Computed values

Within PBEsol, La2Zn6PbSi3 (P-6m2) is found to have a formation energy from the elements of -0.14 eV/atom. Within PBE, the (110) surface of 3C-SiC (F-43m) (10.8 Å film, hydrogen-capped) (remark: doubtful: it includes the strain energy of another functional's geometry) is found to have an excess energy per unit surface area vs. the bulk and free H2 molecules of -0.067 J/m². Within PBE+U, the (010) surface of ZnTiO3 (Pna21) (7.6 Å film) (remark: doubtful: it includes the strain energy of another functional's geometry) is found to have a surface energy γ of 1.25 J/m². Within optB88-vdW, zincblende SiGe is found to have a K_0 of 73 GPa. Within optB88-vdW, ScSi2NbO8 (I-4m2) is found to have a calculated maximum bandgap in the neighbourhood of the Fermi energy of 2.727 eV and a calculated HOMO-LUMO gap of 2.727 eV. The (010) face of Ag2PdO2 (Immm) (slab thickness = 9.1 Å) was studied in PBE, where its work function equals 5.09 eV. In the lab, Ag (Fm-3m) shows a vacancy formation energy of 1.09 eV (length and x-ray expansion). A neutral Ag vacancy in hcp Ag (P63/mmc) (36-atom cell, from the pure elements) was studied in EAM (force field), where its E_form equals 0.97 eV. Within PET-OMAD-S (machine-learned potential), Sn2SiGe3N8 (Pm) is found to have a G_Hill of 63.11 GPa, an E_VRH of 167.1 GPa, a highest Γ-point phonon frequency of the simulation cell of 922.4 1/cm and a formation energy referenced to the Pm phases of Si3Ge3N8 and Sn3Ge3N8 of 12.47 meV/atom. Pt on the Ag site in Ag2O (argentous oxide) (P42/nnm) (-0.8% biaxial strain in the (001) plane, 1/16 doping) was studied in PET-OMat-S (machine-learned potential), where its substitution energy equals 0.75 eV. Within PBEsol, the (110) face of PbGe (F-43m) (slab thickness = 6.8 Å) is found to have a D(E) averaged from about 0.2 eV below to about 0.2 eV above E_F of 0.431 states/eV per atom. Within PBE+rVV10L, a neutral S monovacancy (site 4 of 4) in InGa3S4 (P3m1) (32-atom supercell, referenced to the pure elements) (remark: doubtful: it includes the strain energy of another functional's geometry) is found to have an E_form of 1.68 eV. Within PBEsol, the (010) face of C54 titanium digermanide (slab thickness = 6.4 Å) is found to have a D(E) averaged from about 0.2 eV below to about 0.2 eV above E_F of 0.532 states/eV per atom.